First-principles data

According to rev-vdW-DF2//r2SCAN+rVV10, the removal of one surface atom as SiH(g) on bare 2×2-reconstructed Si(111) containing adatoms and rest atoms, following hydrogen adsorption to 1.3 × 10¹⁴ cm⁻² (1.53 nm² slab cell) (remark: not checked against measurements; an upper bound) has a lowest removal energy found among the sites, with any ligands supplied by the surface of 6.00 eV.